DFT results

With r2SCAN+rVV10, we obtain for Sn$_{2}$Sb$_{2}$Te$_{5}$ (No. 12) a K$_{0}$ of 37 GPa. With r2SCAN, we obtain for Lu3ZnN (Pm-3m) a K$_{0}$ of 100 GPa. Calculations on Fe2Nb4O13 (C2/m) with r2SCAN yield a K$_{0}$ of 150 GPa. With r2SCAN, we obtain for YScTi$_{2}$Fe$_{6}$Al$_{2}$ (No. 6) a K$_{0}$ of 107 GPa. Calculations on K$_{4}$Cr$_{4}$Te$_{7}$Se (No. 156) with r2SCAN+rVV10 yield a K$_{0}$ of 40 GPa. With r2SCAN, we obtain for Nb$_{15}$Al$_{3}$Sn$_{2}$ (No. 10) a K$_{0}$ of 166 GPa. With r2SCAN+U, we obtain for Li$_{4}$Mn$_{8}$Fe$_{3}$AlO$_{16}$ (No. 115) a K$_{0}$ of 101 GPa. With r2SCAN, we obtain for Ni12AlO26 (R-3) a K$_{0}$ of 70 GPa. Calculations on MgCrN$_{2}$ (No. 166) with PBEsol yield a K$_{0}$ of 216 GPa. With r2SCAN, we obtain for Ni$_{12}$Al$_{11}$Si (No. 164) a K$_{0}$ of 179 GPa. Calculations on CsCe(BO$_{3}$)(CO$_{3}$) (No. 9) with r2SCAN+rVV10 yield a K$_{0}$ of 60 GPa. In the lab, FeTiO3 (ilmenite, R-3) shows a bulk modulus of 170 GPa (298 K). Calculations on FeTiO3 (Cc) with r2SCAN+U yield a K$_{0}$ of 180 GPa. Calculations on Mn$_{4}$Ir$_{2}$H$_{11}$ (No. 1) with r2SCAN yield a K$_{0}$ of 71 GPa. Calculations on Cu$_{2}$Mn$_{3}$Se$_{4}$ (No. 215) with r2SCAN yield a K$_{0}$ of 57 GPa. With r2SCAN, we obtain for Cr$_{5}$Co$_{7}$Ga$_{4}$ (No. 215) a K$_{0}$ of 188 GPa. With r2SCAN+U, we obtain for MnOs$_{2}$O$_{6}$ (No. 60) a K$_{0}$ of 157 GPa.